Computed values

crystal & symmetry & theory & net spin moment [μ_B/atom] & experiment \\
\hline
CrTe & No. 164 & r²SCAN+rVV10 & 2.00 & CrTe (B8_1 (NiAs type), P63/mmc): saturation moment per atom 1.23 μB (given as 2S) \\
Pb₃Yb₇O₂ & No. 139 & r²SCAN & 0.12 & - \\